Computed values

At the DFT (r2SCAN) level, Mg2AgAu4Zn (P4/mmm) shows a bare intraband plasma frequency ħω_p of 8.13 eV, a lowest of the three principal unscreened plasma energies of 7.71 eV, a quasi-static Q<sub>LSPR</sub> (−ε<sub>1</sub>/ε<sub>2</sub>) at 633 nm of 1.3, a total solar absorptance of an opaque surface of 16 %, a luminous transmittance of a 10 nm thick film of 25 % and a hyperbolic window width of 0.00 eV.